Simulation summary

low-density a-InGaZnO4 (ρ = 5.24 g/cm³), Ga atom (bonded to 4 O at 1.79 to 1.87 Å), defect-free, quenched sample 2 | HSE06 on r2SCAN geometries (remark: such values missed their lab check; a learned potential made the glass) | ⁷¹Ga QCC (C_Q): -20.6 MHz
a-InGaZnO (In:Ga:Zn = 2:1:1), Ga atom (bonded to 4 O at 1.81 to 1.87 Å), defect-free, quenched sample 6 | HSE06 on r2SCAN geometries (remark: such values missed their lab check; a learned potential made the glass; the sign means little, as η is near 1) | ⁷¹Ga QCC (C_Q): -12.8 MHz
a-InGaZnO (In:Ga:Zn = 4:2:3), Ga atom (bonded to 4 O; 3.49 Å from the defect) at interstitial H (charge +1; as a hydroxyl; nearest metals In at 2.6 Å, In at 2.7 Å, Zn at 2.9 Å, In at 3.2 Å and In at 3.3 Å) | LAK on r2SCAN geometries (remark: such values missed their lab check; a learned potential made the glass) | ⁷¹Ga QCC (C_Q): 16.7 MHz
amorphous Ga2O3, Ga atom (bonded to 5 O; 3.61 Å from the defect) at interstitial H (charge -1; as H on metal; nearest metals Ga at 1.7 Å, Ga at 1.8 Å, Ga at 2.6 Å, Ga at 3.2 Å and Ga at 3.4 Å) | r²SCAN (remark: such values missed their lab check; a learned potential made the glass; usually not the lowest form at this charge; the sign means little, as η is near 1) | ⁷¹Ga QCC (C_Q): 17.1 MHz | quadrupolar asymmetry: 0.91